a-SiBCN (8 at.% H, Si28B24N54C8H10 supercell), reaction B-C + HBr → B-Br + H-C of one molecule with one B-C bond, single site chosen for low TS energy, bond length: 1.72 Å, attacked B coordination: 1 N + 2 C, leaving C coordination: 4 B, angles to the bond at that C: 87°, 109°, 119° / r2SCAN+rVV10 (remark: this method missed its lab check on reaction energies; the glass is a bond-switching model; this glass's gap and easiest reactions may be those of defects; the molecule splits at another bond first) / free energy of reaction (each gas at 1 bar, 25 °C): -0.35 eV / free energy of reaction (each gas at 1 bar, 400 °C): 0.28 eV / free energy of reaction (each gas at 1 bar, 900 °C): 1.08 eV